Computed values

Formula & Space group & System & Functional & Remark & Result \\
\hline
itsiite (Ba$_2$CaSi$_4$B$_2$O$_{14}$) & - & conduction electrons & r2SCAN + SOC & - & highest power factor over relaxation time (300 K) 3.0 ×10¹⁰ W/(m K² s); highest power factor over relaxation time (600 K) 8.3 ×10¹⁰ W/(m K² s); highest power factor over relaxation time (900 K) 14 ×10¹⁰ W/(m K² s) \\
CuHg$_2$AlTe$_4$ & Pmn2$_1$, #31 & conduction electrons & HSE06 + SOC & - & highest power factor over relaxation time (300 K) 3.2 ×10¹⁰ W/(m K² s); highest power factor over relaxation time (600 K) 12 ×10¹⁰ W/(m K² s); highest power factor over relaxation time (900 K) 24 ×10¹⁰ W/(m K² s) \\
Rb$_3$PdF$_5$ & P4/mbm, #127 & conduction electrons & HSE06 + SOC & The electrons are so heavy that they may hop rather than move in bands, which the calculation assumes & highest power factor over relaxation time (300 K) 1.7 ×10¹⁰ W/(m K² s); highest power factor over relaxation time (600 K) 0.90 ×10¹⁰ W/(m K² s); highest power factor over relaxation time (900 K) 0.61 ×10¹⁰ W/(m K² s) \\
Na$_2$TeO$_3$ & P2$_1$/c, #14 & conduction electrons & HSE06 + SOC & - & highest power factor over relaxation time (300 K) 8.6 ×10¹⁰ W/(m K² s); highest power factor over relaxation time (600 K) 21 ×10¹⁰ W/(m K² s); highest power factor over relaxation time (900 K) 32 ×10¹⁰ W/(m K² s) \\
ordered Ba$_{0.5}$Sr$_{0.5}$As & P$\bar{6}$2m, #189 & conduction electrons & HSE06 + SOC & - & highest power factor over relaxation time (300 K) 21 ×10¹⁰ W/(m K² s); highest power factor over relaxation time (600 K) 50 ×10¹⁰ W/(m K² s); highest power factor over relaxation time (900 K) 75 ×10¹⁰ W/(m K² s) \\
Y$_3$BiO$_7$ & Cmcm, #63 & conduction electrons & HSE06 + SOC & - & highest power factor over relaxation time (300 K) 3.2 ×10¹⁰ W/(m K² s); highest power factor over relaxation time (600 K) 8.4 ×10¹⁰ W/(m K² s); highest power factor over relaxation time (900 K) 14 ×10¹⁰ W/(m K² s) \\
NaGaCl$_4$ & P2$_1$2$_1$2$_1$, #19 & positive charge carriers (holes) & HSE06 + SOC & The holes are so heavy that they may hop rather than move in bands, which the calculation assumes & highest power factor over relaxation time (300 K) 5.8 ×10¹⁰ W/(m K² s); highest power factor over relaxation time (600 K) 7.7 ×10¹⁰ W/(m K² s); highest power factor over relaxation time (900 K) 7.8 ×10¹⁰ W/(m K² s) \\
Sn5O2(PO4)2 & P-1 & electrons & r2SCAN + SOC & - & highest power factor over relaxation time (300 K) 4.3 ×10¹⁰ W/(m K² s); highest power factor over relaxation time (600 K) 8.1 ×10¹⁰ W/(m K² s); highest power factor over relaxation time (900 K) 11 ×10¹⁰ W/(m K² s) \\
NaSr$_3$Be$_3$(BO$_3$)$_3$F$_4$ & R3m, #160 & conduction electrons & HSE06 + SOC & - & highest power factor over relaxation time (300 K) 3.0 ×10¹⁰ W/(m K² s); highest power factor over relaxation time (600 K) 8.4 ×10¹⁰ W/(m K² s); highest power factor over relaxation time (900 K) 15 ×10¹⁰ W/(m K² s) \\
Cu2ZnSiS4 & Pmn21 & electrons & r2SCAN + SOC & - & highest power factor over relaxation time (with a coefficient of at least 100 microvolt per K, 300 K) 2.1 ×10¹⁰ W/(m K² s); highest power factor over relaxation time (with a coefficient of at least 100 microvolt per K, 600 K) 34 ×10¹⁰ W/(m K² s) \\
AgCu$_2$PS$_4$ & I$\bar{4}$2m, #121 & conduction electrons & r2SCAN + SOC & - & highest power factor over relaxation time (with a coefficient of at least 100 microvolt per K, 300 K) 7.9 ×10¹⁰ W/(m K² s) \\
NaBrO2·3H2O & P-1 & n-type conduction & HSE06 + SOC & - & highest power factor over relaxation time (300 K) 13 ×10¹⁰ W/(m K² s); highest power factor over relaxation time (600 K) 28 ×10¹⁰ W/(m K² s); highest power factor over relaxation time (900 K) 41 ×10¹⁰ W/(m K² s) \\
ordered Mg$_{0.25}$Cd$_{0.75}$Te & Amm2, #38 & conduction electrons & r2SCAN + SOC & - & highest power factor over relaxation time (300 K) 1.3 ×10¹⁰ W/(m K² s); highest power factor over relaxation time (600 K) 3.7 ×10¹⁰ W/(m K² s); highest power factor over relaxation time (900 K) 6.6 ×10¹⁰ W/(m K² s) \\
Ca$_2$TiSnSi$_2$O$_{10}$ & P$\bar{1}$, #2 & conduction electrons & HSE06 + SOC & - & highest power factor over relaxation time (300 K) 13 ×10¹⁰ W/(m K² s); highest power factor over relaxation time (600 K) 13 ×10¹⁰ W/(m K² s); highest power factor over relaxation time (900 K) 13 ×10¹⁰ W/(m K² s) \\
AgIn$_3$As$_2$S$_2$ & P$\bar{4}$m2, #115 & conduction electrons & r2SCAN + SOC & The undoped crystal's own electrons and holes change the coefficient by 10 μV/K or more up to 10¹⁸ per cm³ at 600 K and up to 10¹⁹ at 900 K, and the second set's often at heavier doping and lower temperature too. Those values hang on the gap, and on giving electrons and holes the same relaxation time. r2SCAN usually makes a gap too narrow. HSE06 gives these bands a gap of 0.66 eV & highest power factor over relaxation time (with a coefficient of at least 100 microvolt per K, 600 K) 2.2 ×10¹⁰ W/(m K² s); highest power factor over relaxation time (with a coefficient of at least 100 microvolt per K, 900 K) 4.4 ×10¹⁰ W/(m K² s) \\
Ag$_2$HgSiS$_4$ & I$\bar{4}$2m, #121 & conduction electrons & HSE06 + SOC & - & highest power factor over relaxation time (with a coefficient of at least 100 microvolt per K, 600 K) 5.2 ×10¹⁰ W/(m K² s); highest power factor over relaxation time (with a coefficient of at least 100 microvolt per K, 900 K) 11 ×10¹⁰ W/(m K² s) \\